| Compound | Symmetry | Theory | Quadrupole coupling size (Au) [MHz] | Highest NQR line (Au) [MHz] |
|---|---|---|---|---|
| CsAuSeS2 | C2/c | r2SCAN+rVV10 | 727 | 364 |